| formula | space group | system | functional | remark | result |
|---|---|---|---|---|---|
| amorphous Ta2O5 with 4.7 OH per nm² | - | reaction [C5H7O2]* + HfCl4 → Cl* + [C5H7O2]HfCl3* at a full inhibitor layer of acetylacetone (enol) (bound by Hacac + OH* → C5H7O2* + H2O; 3.1 per nm²), 1.27 nm² cell, gas at 10 Pa | transition-state theory on ωB97M-V//r²SCAN+rVV10 | not checked against measurements; from a constrained structure, not a true saddle; one patch of a glass that a learned potential made; the slab has a lower form; the top may be a constrained point on the way into the layer; with estimated vibrations | log10 of the rate constant from the adsorbed state in s⁻¹ at 250 °C 1.4 |
| interstitial C at the coincidence interface of RuAl(110) with N-terminated TiN(111) | - | one solute atom per 1.64 nm², matched at 13:21 surface cells, rotated by 11.3°, TiN strained by 1.7% and -1.2% | r2SCAN | this method missed its lab check; an idealized interface, with no sites tried inside the TiN; the host has moments that may be an artifact | ΔW_sep per solute atom (Rice-Wang), solute on the RuAl fracture surface, negative for embrittlement -0.77 eV; solute-induced change in the work of separation per unit area, with the solute left on the RuAl fracture surface -0.08 J/m^2 |
| the aqueous conversion of [Zn(HO2)(H2O)5]⁺ (octahedral, singlet, ligand bound by 1 O, protonated at O) to [Zn(H2O2)(OH)(H2O)4]⁺ (octahedral, singlet, ligand bound by 1 OH, protonated at O and coordinated O) | - | balanced by liquid water; ligand, in any protonation state: peroxide | LC-ωPBE-D3(BJ)/SMD//B3LYP-D4 with no outer waters | not checked against measurements | ΔG⦵ at 25 °C -0.4 kJ mol⁻¹ |
| HN(CH3)2 adsorbed on Mo(110) | - | - | optB88-vdW//rev-vdW-DF2 | the same calculation in rev-vdW-DF2 missed its lab check | Ead (negative = bound) -1.35 eV; E_f [CH4(g)/NH3(g)/H2(g) reference] 0.53 eV |
| InGaZnO4 (amorphous, low density, 4.75 g/cm³) | - | O atom (neighbours Ga at 1.83 Å (which has 4 O), Ga at 1.85 Å (4 O), In at 2.18 Å (5 O), In at 2.40 Å (6 O); 2.96 Å from the defect) at interstitial H (charge -1; as H on metal; nearest metals Ga at 1.6 Å, In at 2.9 Å, Zn at 2.9 Å, In at 3.1 Å and Zn at 3.1 Å) | r2SCAN | not checked against measurements; a learned potential made the glass; the structure isn't a minimum in HSE06; usually not the lowest form at this charge; includes a lasting rearrangement of the glass; without the cell's charged background, about 0.2 eV higher per unit of positive charge; with the core hole its sign may differ | initial-state ΔBE(O 1s) vs. the O mean in the defect-free film -0.25 eV; initial-state oxygen 1s core-electron binding energy minus that of the same atom without the defect -0.65 eV |
| Si(100)-(2×1), with one NH2 and one H on each dimer, and every NH2 on the same side of the row | - | full inhibitor layer of butanethiol (bound by BuSH + NH2* → C4H9S* + NH3), 1.18 nm² cell, 3.4 molecules per nm² | HSE06-D3(BJ)//r²SCAN+rVV10 | r2SCAN+rVV10 missed its lab check on layers' densities and losses; this layer may not form | mean per-molecule reaction energy (ΔE) -0.71 eV; reaction energy for reinstating the most weakly bound molecule in the layer -0.61 eV |
| Zr at the Σ5 (210)[001] symmetric tilt grain boundary in fcc Cu | - | one solute atom per 0.86 nm² | r2SCAN | only its sign was checked against measurements | ΔW_sep per solute atom (Rice-Wang), solute at the most stable site of either fracture surface, negative for embrittlement 0.65 eV; solute-induced change in work of separation, with the solute at its most stable site on either fracture surface 0.12 J/m^2 |
| carborundum | P6_3mc | C_i at the 30° C-core Shockley partial in the basal plane, 4H polytype, Burgers vector 1/3⟨1-100⟩, line along ⟨11-20⟩, glide plane (0001), core structure: glide set, with its core atoms paired along the line, one defect per 12.3 Å of line | r2SCAN | - | V_rel in bulk (charge state 0) 13.3 Å³ |
| hydroxylated monoclinic ZrO2(-111), with 4.5 bridging OH per nm² | - | C atom (in C3H5O2; bonded to 2 H and 2 C) of reacted EtCOOH (split into C3H5O2 (on Zr) and H (on O)), coverage 0.75 per nm² | HSE06 ΔSCF on r²SCAN+rVV10 geometries | not checked against measurements; other products may be lower | core-level C 1s binding-energy shift (relative to C bonded to 2 H and 2 C in gaseous EtCOOH) -1.56 eV |
| Rh | Fm-3m | Cr on Rh's site | r2SCAN | the same calculation in PBEsol missed its lab check | isotropic elastic dipole (positive for lattice expansion) -1.2 eV |
| gaseous AlHI | - | name: hydridoiodoaluminium | ωB97M-V//ωB97X-D3(BJ) | - | aluminum 3p content of the orbital vacated by vertical electron removal 34 %; aluminum 3s content of the orbital vacated by vertical electron removal 30 %; iodine 5p content of the orbital vacated by vertical electron removal 18 %; hydrogen 1s content of the orbital vacated by vertical electron removal 11 %; contribution from outside the free atoms' occupied shells to the orbital emptied by vertical ionisation 6 %; root-mean-square (RMS) radius of the orbital from which the electron is removed in vertical ionization 2.0 Å |
| Y/Nb co-substituted Pca2₁ ZrO2 (Y on 6.25% of cation sites, Nb on 6.25% of cation sites) | - | (001) film at 0% biaxial strain, one quasi-random Zr28Y2Nb2O64 cell, uniform polarization reversal with oxygen crossing the cation planes, through Pbcm | PBEsol | the same calculation in r2SCAN+rVV10 missed its lab check; real films switch at far lower fields | theoretical intrinsic coercivity from the steepest slope of the polarization-reversal path, forward 14.6 MV/cm; intrinsic coercive field from max. dE/dP along the path, backward switching 14.6 MV/cm |
| a free-standing (110) film of 6 cation layers cut from rock salt (Fm-3m) AlN | - | bare | one-shot HSE06 on r²SCAN+rVV10 orbitals and geometries | not checked against measurements; the k-mesh can miss a band edge | EA (bulk band edge, mean of both faces) 0.17 eV |
| hydroxylated α-cristobalite SiO2(101) (single silanols, 4.9 OH/nm²) | - | band of the O-H stretch of OH bonded to Hf and Si (one mode per cell) at the reacting site before the step Hf-O-H* + ZrCl4 → Hf-O-ZrCl3* + HCl (earlier: HfCl4 binds at O-H and loses Cl as HCl, then H2O replaces the grafted group's Cl with OH, releasing HCl (three times)), 1.6 nm² cell | r²SCAN+rVV10 | not checked against measurements | IR intensity per cell from the dynamic dipole normal to the surface 14 km/mol |
| zinc-blende gallium(III) phosphide | - | Ga-site Cu (Cu_Ga), with the pure elements as reservoirs | rev-vdW-DF2 with HSE06 band edges | not checked against measurements | energy of defect formation with the Fermi level at the gap centre 1.19 eV; most stable charge state with the Fermi level at midgap -2 e |
| gas-phase reaction BH2F → BF + H2 | - | - | transition-state theory on ωB97M(2)//PBE0-D3(BJ) with Lindemann falloff | the same calculation in ωB97M-V missed its lab check on main-group rates | log10 of the pressure-dependent rate constant in s⁻¹ at 300 °C and 100 Pa of N2 -26.0 |
| non-crystalline In–Ga–Zn oxide with [In]:[Ga]:[Zn] = 3:1:2 | - | In atom (neighbours O at 2.05, 2.10, 2.10, 2.20 and 2.20 Å; nearest metal Zn at 2.98 Å; 5.02 Å from the defect) at an O vacancy (charge +1; the missing O was bonded to 3 In and 1 Ga; nearest metals In at 2.0 Å, In at 2.2 Å, In at 2.3 Å, Ga at 2.9 Å and Zn at 3.2 Å) | HSE06 on r²SCAN geometries | not checked against measurements; a learned potential made the glass; this method's Ga and In couplings were 30 to 70% too small in two measured radicals; the isotropic part lacks core polarization; this form is never the stable one in HSE06 | ¹¹⁵In isotropic hyperfine coupling constant 29.7 MHz; smallest-magnitude principal value of the ¹¹⁵In hyperfine tensor 28.1 MHz; ¹¹⁵In hyperfine coupling tensor principal component (intermediate in magnitude) 28.4 MHz; largest-magnitude eigenvalue of the In-115 hyperfine matrix 32.5 MHz |
| reaction TeOF3(g) + e⁻ → TeOF2(g) + F⁻(g) | - | - | CCSD(T)//ωB97X-D3(BJ) | not checked against measurements | thermodynamic threshold (T = 0 K) -1.56 eV |
| aqueous reaction H2O + H12Si6 (SMILES [SiH2]1[SiH2][SiH2][SiH2][SiH2][SiH2]1) → SiH2(OH)(SiH2SiH2SiH2SiH2SiH3) | - | undissociated molecules at 1 mol/L in pure water, no explicit solvent | LC-ωPBE-D3(BJ)/SMD//B3LYP-D4 | checked against only a few measurements | free energy of reaction ΔGr (T = 25 °C) -28.7 kJ mol⁻¹ |
| gas-phase oxidative addition Ir(C2H4)(acac) + HCl → IrH(C2H4)(acac)Cl | - | acac: acetylacetonate | ωB97X-D3(BJ) | - | atomic charge of Ir in the first reactant from Hirshfeld population analysis 0.18 e; r(Cl-H) for the reacting bond of reactant 2 1.28 Å; Mayer bond order (MBO) of the reactive Cl–H bond in the second reactant 0.99; chlorine partial charge in reactant 2 (Hirshfeld scheme) -0.13 e |
| AlClI2 adsorbed on the Al/Ir-terminated IrAl(110) surface | - | - | RPBE//rev-vdW-DF2 | the same calculation in rev-vdW-DF2 missed its lab check | Ead (negative = bound) -1.98 eV; formation energy (reference phases: Al(s), HCl(g), HI(g), H2(g)) -4.72 eV |
| metathesis reaction CuCl + SiH2I2 → CuI + SiH2ClI in the gas phase | - | - | ωB97X-D3(BJ) | - | change in entropy from reactants to products at 298 K and 1 bar 5.8 J/(mol K); ΔZPE of reaction 1.4 kJ mol⁻¹ |
| CN adlayer on the Hf/N-terminated HfN(100) surface | - | 1.03 nm² cell | optB88-vdW//rev-vdW-DF2 | not checked against measurements | average formation energy ΔE_form per adsorbed species at 1.0 adsorbates/nm², with gaseous CH4, NH3 and H2 as references 1.12 eV; average formation energy ΔE_form per adsorbed species at 2.9 adsorbates/nm², with gaseous CH4, NH3 and H2 as references 1.19 eV; average formation energy ΔE_form per adsorbed species at 3.9 adsorbates/nm², with gaseous CH4, NH3 and H2 as references 1.22 eV; average formation energy ΔE_form per adsorbed species at 4.9 adsorbates/nm², with gaseous CH4, NH3 and H2 as references 1.28 eV; average formation energy ΔE_form per adsorbed species at 5.8 adsorbates/nm², with gaseous CH4, NH3 and H2 as references 1.36 eV; average formation energy ΔE_form per adsorbed species at 6.8 adsorbates/nm², with gaseous CH4, NH3 and H2 as references 1.49 eV |
| the gas-phase dissociative ionization e⁻ + Co(SiCl3)(CO)3 → Co(CO)3⁺ + SiCl3 + 2 e⁻ | - | - | ωB97M-V//ωB97X-D3(BJ) | not checked against measurements; the double hybrid and the other functionals disagree | thermodynamic threshold (T = 0 K) 9.08 eV |